titanium-doped HfO2 in the polar Pca2_1 phase, Ti on 12.5% of cation sites, (001) film at 0% biaxial strain, one quasi-random Hf28Ti4O64 cell, single domain, axis 1 the long one and 3 along the polarization as counted from fluorite
functional: r²SCAN
remark: not checked against measurements
elastic stiffness coefficient c44 (Voigt notation): 88 GPa
elastic stiffness coefficient c55 (Voigt notation): 73 GPa
elastic stiffness coefficient c66 (Voigt notation): 124 GPa

polar orthorhombic (Pca21) HfO2 with Al on 3.12% of the cation sites and V on 3.12% of the cation sites, stress-free, one quasi-random Hf30AlVO64 cell, single domain, axis 1 the long one and 3 along the polarization as counted from fluorite
functional: r²SCAN+rVV10
remark: not checked against measurements
elastic stiffness coefficient c44 (Voigt notation): 86 GPa
elastic stiffness coefficient c55 (Voigt notation): 82 GPa
elastic stiffness coefficient c66 (Voigt notation): 121 GPa

Pca2_1 HfO2:W with 6.25% W and 3.12% charge-compensating vacancies, both on the cation sublattice, stress-free, one quasi-random Hf29W2O64 cell, single domain, axis 1 the long one and 3 along the polarization as counted from fluorite
functional: r²SCAN
remark: not checked against measurements
elastic stiffness coefficient c44 (Voigt notation): 83 GPa
elastic stiffness coefficient c55 (Voigt notation): 79 GPa
elastic stiffness coefficient c66 (Voigt notation): 121 GPa

titanium-doped ZrO2 in the polar Pca2_1 phase, Ti on 12.5% of cation sites, (111) film at +2% biaxial strain, one quasi-random Zr28Ti4O64 cell, single domain, axis 1 the long one and 3 along the polarization as counted from fluorite
functional: r²SCAN+rVV10
remark: not checked against measurements; the polar phase is strongly distorted
elastic stiffness coefficient c44 (Voigt notation): 73 GPa
elastic stiffness coefficient c55 (Voigt notation): 28 GPa
elastic stiffness coefficient c66 (Voigt notation): 82 GPa

cerium-doped Hf0.25Zr0.75O2 in the polar Pca2_1 phase, Ce on 3.12% of cation sites, stress-free, one quasi-random Zr24Hf7CeO64 cell, single domain, axis 1 the long one and 3 along the polarization as counted from fluorite
functional: r²SCAN+rVV10
remark: not checked against measurements
elastic stiffness coefficient c44 (Voigt notation): 89 GPa
elastic stiffness coefficient c55 (Voigt notation): 90 GPa
elastic stiffness coefficient c66 (Voigt notation): 127 GPa

Gd/F co-substituted polar orthorhombic ZrO2, Gd at 6.25% of the cation sublattice and F at 3.12% of the anion sublattice, stress-free, one quasi-random Zr30Gd2O62F2 cell, single domain, axis 1 the long one and 3 along the polarization as counted from fluorite
functional: HSE06
remark: not checked against measurements
elastic stiffness coefficient c44 (Voigt notation): 84 GPa
elastic stiffness coefficient c55 (Voigt notation): 75 GPa
elastic stiffness coefficient c66 (Voigt notation): 112 GPa

carbon-doped ZrO2 in the polar Pca2_1 phase, C on 3.12% of cation sites, stress-free, one quasi-random Zr31CO64 cell, single domain, axis 1 the long one and 3 along the polarization as counted from fluorite
functional: r²SCAN+rVV10
remark: not checked against measurements
elastic stiffness coefficient c44 (Voigt notation): 80 GPa
elastic stiffness coefficient c55 (Voigt notation): 81 GPa
elastic stiffness coefficient c66 (Voigt notation): 114 GPa

polar orthorhombic (Pca21) Hf0.5Zr0.5O2 with Sc on 3.12% of the cation sites and P on 3.12% of the cation sites, stress-free, one quasi-random Hf15Zr15ScPO64 cell, single domain, axis 1 the long one and 3 along the polarization as counted from fluorite
functional: PBEsol
remark: not checked against measurements
elastic stiffness coefficient c44 (Voigt notation): 80 GPa
elastic stiffness coefficient c55 (Voigt notation): 76 GPa
elastic stiffness coefficient c66 (Voigt notation): 111 GPa

O-deficient orthorhombic Pca2_1 Hf0.5Zr0.5O2 with uncompensated vacancies on 6.25% of the O sites, stress-free, one quasi-random Hf16Zr16O60 cell, single domain, axis 1 the long one and 3 along the polarization as counted from fluorite
functional: r²SCAN+rVV10
remark: not checked against measurements
elastic stiffness coefficient c44 (Voigt notation): 92 GPa
elastic stiffness coefficient c55 (Voigt notation): 95 GPa
elastic stiffness coefficient c66 (Voigt notation): 134 GPa

Y-substituted polar orthorhombic HfO2 with Y on 6.25% of cation sites and 1.56% of the O sites vacant to compensate it, (001) film at -1% biaxial strain, one quasi-random Hf30Y2O63 cell, single domain, axis 1 the long one and 3 along the polarization as counted from fluorite
functional: LDA
remark: not checked against measurements
elastic stiffness coefficient c44 (Voigt notation): 91 GPa
elastic stiffness coefficient c55 (Voigt notation): 93 GPa
elastic stiffness coefficient c66 (Voigt notation): 135 GPa

Pb-substituted polar orthorhombic ZrO2 with Pb on 3.12% of cation sites and 1.56% of the O sites vacant to compensate it, stress-free, one quasi-random Zr31PbO63 cell, single domain, axis 1 the long one and 3 along the polarization as counted from fluorite
functional: r²SCAN
remark: not checked against measurements
elastic stiffness coefficient c44 (Voigt notation): 82 GPa
elastic stiffness coefficient c55 (Voigt notation): 78 GPa
elastic stiffness coefficient c66 (Voigt notation): 109 GPa

Ga-substituted polar orthorhombic Hf0.5Zr0.5O2 with Ga on 12.5% of cation sites and 3.12% of the O sites vacant to compensate it, (001) film at +2% biaxial strain, one quasi-random Hf14Zr14Ga4O62 cell, single domain, axis 1 the long one and 3 along the polarization as counted from fluorite
functional: r²SCAN+rVV10
remark: not checked against measurements; the polar phase is strongly distorted
elastic stiffness coefficient c44 (Voigt notation): 67 GPa
elastic stiffness coefficient c55 (Voigt notation): 30 GPa
elastic stiffness coefficient c66 (Voigt notation): 66 GPa

titanium-doped ZrO2 in the polar Pca2_1 phase, Ti on 6.25% of cation sites, (001) film at 0% biaxial strain, one quasi-random Zr30Ti2O64 cell, single domain, axis 1 the long one and 3 along the polarization as counted from fluorite
functional: LDA
remark: not checked against measurements
elastic stiffness coefficient c44 (Voigt notation): 84 GPa
elastic stiffness coefficient c55 (Voigt notation): 88 GPa
elastic stiffness coefficient c66 (Voigt notation): 128 GPa

polar orthorhombic (Pca21) HfO2 with Ca on 3.12% of the cation sites and compensating vacancies on 1.56% of the O sites, (001) film at +1% biaxial strain, one quasi-random Hf31CaO63 cell, single domain, axis 1 the long one and 3 along the polarization as counted from fluorite
functional: r²SCAN+rVV10
remark: not checked against measurements
elastic stiffness coefficient c44 (Voigt notation): 91 GPa
elastic stiffness coefficient c55 (Voigt notation): 83 GPa
elastic stiffness coefficient c66 (Voigt notation): 119 GPa

O-deficient orthorhombic Pca2_1 Hf0.5Zr0.5O2 with uncompensated vacancies on 1.56% of the O sites, (111) film at 0% biaxial strain, one quasi-random Hf16Zr16O63 cell, single domain, axis 1 the long one and 3 along the polarization as counted from fluorite
functional: r²SCAN
remark: not checked against measurements
elastic stiffness coefficient c44 (Voigt notation): 91 GPa
elastic stiffness coefficient c55 (Voigt notation): 88 GPa
elastic stiffness coefficient c66 (Voigt notation): 129 GPa

carbon-doped Hf0.5Zr0.5O2 in the polar Pca2_1 phase, C on 3.12% of cation sites, stress-free, one quasi-random Zr16Hf15CO64 cell, single domain, axis 1 the long one and 3 along the polarization as counted from fluorite
functional: PBEsol
remark: not checked against measurements
elastic stiffness coefficient c44 (Voigt notation): 79 GPa
elastic stiffness coefficient c55 (Voigt notation): 81 GPa
elastic stiffness coefficient c66 (Voigt notation): 114 GPa

Sc-substituted polar orthorhombic Hf0.5Zr0.5O2 with Sc on 6.25% of cation sites and 1.56% of the O sites vacant to compensate it, (001) film at +2% biaxial strain, one quasi-random Hf15Zr15Sc2O63 cell, single domain, axis 1 the long one and 3 along the polarization as counted from fluorite
functional: PBEsol
remark: not checked against measurements
elastic stiffness coefficient c44 (Voigt notation): 76 GPa
elastic stiffness coefficient c55 (Voigt notation): 65 GPa
elastic stiffness coefficient c66 (Voigt notation): 95 GPa

polar orthorhombic (Pca21) HfO2 with Sm on 18.8% of the cation sites and compensating vacancies on 4.69% of the O sites, stress-free, one quasi-random Hf26Sm6O61 cell, single domain, axis 1 the long one and 3 along the polarization as counted from fluorite
functional: r²SCAN+rVV10
remark: not checked against measurements; the polar phase is strongly distorted
elastic stiffness coefficient c44 (Voigt notation): 79 GPa
elastic stiffness coefficient c55 (Voigt notation): 67 GPa
elastic stiffness coefficient c66 (Voigt notation): 81 GPa

La-substituted polar orthorhombic Hf0.5Zr0.5O2 with La on 6.25% of cation sites and 1.56% of the O sites vacant to compensate it, (111) film at +2% biaxial strain, one quasi-random Hf15Zr15La2O63 cell, single domain, axis 1 the long one and 3 along the polarization as counted from fluorite
functional: r²SCAN
remark: not checked against measurements
elastic stiffness coefficient c44 (Voigt notation): 75 GPa
elastic stiffness coefficient c55 (Voigt notation): 49 GPa
elastic stiffness coefficient c66 (Voigt notation): 88 GPa

polar orthorhombic (space group No. 29) ZrO2 co-substituted with Al (6.25% of cation sites) and Ce (3.12% of cation sites) plus compensating O-site vacancies (1.56% of O sites), stress-free, one quasi-random Zr29Al2CeO63 cell, single domain, axis 1 the long one and 3 along the polarization as counted from fluorite
functional: r²SCAN
remark: not checked against measurements
elastic stiffness coefficient c44 (Voigt notation): 76 GPa
elastic stiffness coefficient c55 (Voigt notation): 58 GPa
elastic stiffness coefficient c66 (Voigt notation): 97 GPa

Ni-substituted polar orthorhombic Hf0.5Zr0.5O2 with Ni on 6.25% of cation sites and 3.12% of the O sites vacant to compensate it, stress-free, one quasi-random Hf15Zr15Ni2O62 cell, single domain, axis 1 the long one and 3 along the polarization as counted from fluorite
functional: r²SCAN
remark: not checked against measurements
elastic stiffness coefficient c44 (Voigt notation): 76 GPa
elastic stiffness coefficient c55 (Voigt notation): 74 GPa
elastic stiffness coefficient c66 (Voigt notation): 101 GPa

polar orthorhombic (Pca21) ZrO2 with La on 6.25% of the cation sites and Nb on 6.25% of the cation sites, (001) film at -2% biaxial strain, one quasi-random Zr28La2Nb2O64 cell, single domain, axis 1 the long one and 3 along the polarization as counted from fluorite
functional: r²SCAN
remark: not checked against measurements
elastic stiffness coefficient c44 (Voigt notation): 82 GPa
elastic stiffness coefficient c55 (Voigt notation): 85 GPa
elastic stiffness coefficient c66 (Voigt notation): 129 GPa

polar orthorhombic (Pca21) HfO2 with Sr on 6.25% of the cation sites and compensating vacancies on 3.12% of the O sites, with the dopants filling adjacent cation planes in turn, normal to the polar phase's b axis, stress-free, Hf30Sr2O62 cell, single domain, axis 1 the long one and 3 along the polarization as counted from fluorite
functional: r²SCAN+rVV10
remark: not checked against measurements
elastic stiffness coefficient c44 (Voigt notation): 91 GPa
elastic stiffness coefficient c55 (Voigt notation): 78 GPa
elastic stiffness coefficient c66 (Voigt notation): 113 GPa

Mg-substituted polar orthorhombic HfO2 with Mg on 3.12% of cation sites and 1.56% of the O sites vacant to compensate it, (001) film at -3% biaxial strain, one quasi-random Hf31MgO63 cell, single domain, axis 1 the long one and 3 along the polarization as counted from fluorite
functional: PBEsol
remark: not checked against measurements
elastic stiffness coefficient c44 (Voigt notation): 89 GPa
elastic stiffness coefficient c55 (Voigt notation): 100 GPa
elastic stiffness coefficient c66 (Voigt notation): 144 GPa